Simulation summary

TaI surface species on a TaSi2(10-12) slab with silicon termination was studied in r2SCAN+rVV10//rev-vdW-DF2 (remark: the same calculation in rev-vdW-DF2 missed its lab check), where its formation energy E_f with respect to solid tantalum and gaseous HI and H2 equals -1.95 eV. Within HISS, interstitial F in amorphous In-Ga-Zn oxide (In:Ga:Zn = 3:1:1) (at a site where it rests at charge -1 as a fluoride ion, with F bonded to In at 2.16 Å, In at 2.25 Å, In at 2.49 Å, Fermi level at the conduction band minimum, against ½F2) (remark: a learned potential made the glass; not checked against measurements; one site in one model) is found to have a defect formation energy, q = -1 of -3.87 eV. Within r2SCAN+rVV10//rev-vdW-DF2, CH2CH adsorbed on the Mo(110) surface (remark: the same calculation in rev-vdW-DF2 missed its lab check; some starts fell apart, so it may be short-lived) is found to have a formation energy w.r.t. CH4(g) + H2(g) of 0.87 eV. SiF3 adsorbed at the (011) face of IrSi with Si termination (axis convention b < a < c) was studied in rev-vdW-DF2 (remark: this method missed its lab check), where its reaction energy to form it from the gases HF, SiH4 and H2 equals -5.07 eV. CH3CCCCH3 adsorbed on the Al/Rh termination of RhAl(110) was studied in r2SCAN+rVV10//rev-vdW-DF2 (remark: the same calculation in rev-vdW-DF2 missed its lab check), where its formation energy w.r.t. CH4(g) + H2(g) equals 5.97 eV. Within r2SCAN+rVV10//rev-vdW-DF2, Ru(PF3) adsorbed on the Ru(0001) surface (remark: the same calculation in rev-vdW-DF2 missed its lab check; a bond is so stretched that an adsorbate may be little more than its pieces; a ligand is bound by another atom than usual) is found to have a formation energy w.r.t. Ru(s) + HF(g) + PH3(g) + H2(g) of -2.26 eV. CHC adsorbed on the (010) surface of NiSi with mixed Ni/Si termination (lattice parameters b < a < c) was studied in RPBE//rev-vdW-DF2 (remark: the same calculation in rev-vdW-DF2 missed its lab check), where its formation energy w.r.t. CH4(g) + H2(g) equals 3.46 eV. SiBrI adsorbed on Si-terminated t-WSi2(112) was studied in rev-vdW-DF2 (remark: this method missed its lab check), where its formation energy (gas-phase reference states: HBr, SiH4, HI, H2) equals -2.53 eV. Within RPBE//rev-vdW-DF2, PO adsorbed on Al-terminated Al3Ta(110) (remark: the same calculation in rev-vdW-DF2 missed its lab check) is found to have a reaction energy to form it from the gases H2O, PH3 and H2 of -0.39 eV. nitrogen incorporated in place of oxygen in an amorphous In-Zn-O network (In-to-Zn ratio of 1 to 1) (fourfold O site in the pristine host with Zn at 1.97 Å and In at 2.17, 2.17 and 2.22 Å, E_F = E_C, ½N2 and ½O2 as references) was studied in HSE06 (relaxed in HSE06) (remark: a learned potential made the glass; not checked against measurements, and a related check on crystals missed; one site in one model), where its defect formation energy, q = +1 equals 5.46 eV. Within RPBE//rev-vdW-DF2, Mo(NH)Br3/β-Mo2N(001) (mixed Mo/N termination) (remark: the same calculation in rev-vdW-DF2 missed its lab check; the program warned about an electronic state) is found to have a formation energy w.r.t. Mo(s) + HBr(g) + NH3(g) + H2(g) of -3.82 eV. Within RPBE//rev-vdW-DF2, N adatom on Si-terminated tetragonal MoSi2(112) (remark: the same calculation in rev-vdW-DF2 missed its lab check; the surface itself rearranges) is found to have a formation energy w.r.t. NH3(g) + H2(g) of 0.29 eV.